Calculations on intermetallic RhCo6 (space group Cmcm, orthorhombic) with PBEsol yield an energy of formation of 0.3 eV/atom.

Calculations on ZrSnS4 (space group P3m1) with PET-OMat-S+D3(BJ) (machine-learned potential) yield an energy of formation of -1.1 eV/atom.

With MACE-MPA-0 (machine-learned potential), we obtain for lead tin selenide (Pb4Sn3Se7) (space group R-3m, rhombohedral) an energy of formation of -0.5 eV/atom.

Calculations on ordered HgS0.8Se0.2 (space group Immm, orthorhombic) with PBE yield an energy of formation of 0.0 eV/atom.

With PBE, we obtain for PtNiSi2 (space group P4mm) an energy of formation of -0.5 eV/atom.

Calculations on barium ruthenium niobium oxide (Ba2RuNbO6) (space group P4/mmm, tetragonal) with r2SCAN yield an energy of formation of -2.7 eV/atom.

Calculations on sodium palladium fluoride (Na2PdF6) (space group Fm-3m, cubic) with PBEsol yield an energy of formation of -2.0 eV/atom.

Calculations on MgSn2O4 (space group C2/m) with SevenNet-0 (machine-learned potential) yield an energy of formation of -1.7 eV/atom.

Calculations on Sb2WO6 (space group Aea2, orthorhombic) with LDA yield an energy of formation of -2.0 eV/atom.

With r2SCAN, we obtain for barium calcium tungsten oxide (space group I4/m, tetragonal) an energy of formation of -3.1 eV/atom.

With TPSS, we obtain for tin tungsten oxide (SnWO5) (space group Pmn21, orthorhombic) (remark: doubtful: it includes the strain energy of another functional's geometry) an energy of formation of -1.8 eV/atom.

Calculations on BaPbO3 (space group Imma) (started as C2/m) with MACE-MPA-0 (machine-learned potential) yield an energy of formation of -1.8 eV/atom.